Ga2ZnRh4Mn (P4/mmm) by r2SCAN => magnetic moment 0.00 μ_B/atom
Fe4YBaO7 (P21) by r2SCAN+U => magnetic moment 0.08 μ_B/atom
Rb2PbPuBr8 (P2/m) by r2SCAN+U => magnetic moment 0.33 μ_B/atom
Cu3VP4O16 (Pm) by r2SCAN => magnetic moment 0.08 μ_B/atom
MoF4 (P42/mnm) by r2SCAN+U+rVV10 => magnetic moment 0.00 μ_B/atom
KCeCu2Cl8 (P-1) by r2SCAN+U => magnetic moment 0.00 μ_B/atom
Pd6Pt2Au3 (P-1) by r2SCAN => magnetic moment 0.20 μ_B/atom
RhRuMnSb (F-43m) by r2SCAN => magnetic moment 1.25 μ_B/atom
Ca5Ge2As2 (Cmce) by r2SCAN+rVV10 => magnetic moment 0.00 μ_B/atom
Nb2Cr3Si3 (Amm2) by r2SCAN => magnetic moment 0.00 μ_B/atom
Tl3OsCl7 (Cm) by r2SCAN+rVV10 => magnetic moment 0.00 μ_B/atom
Pt2MnLa (R-3m) by r2SCAN => magnetic moment 0.00 μ_B/atom
Cr2Yb2C3 (C2/m) by r2SCAN => magnetic moment 0.00 μ_B/atom
ZnAgLa3 (Cmcm) by r2SCAN => magnetic moment 0.07 μ_B/atom
Ba6Sb3O (Cmc21) by r2SCAN+rVV10 => magnetic moment 0.09 μ_B/atom
SnGaY4O (Cmcm) by r2SCAN => magnetic moment 0.10 μ_B/atom